Computed values

crystal	system	theory	remark	magnitude of the change on doping in the vacuum-level step [eV]
freestanding (-111)-oriented monoclinic ZrO2 (P21/c) thin film with a thickness of 6 cation layers	with 2 H2O taken up on each face, doped with 2 N for O and 1 O vacancy per 44 Å² cell, dopants in the middle layers	r2SCAN+rVV10	not checked against measurements; sensitive to the arrangement of H	0.23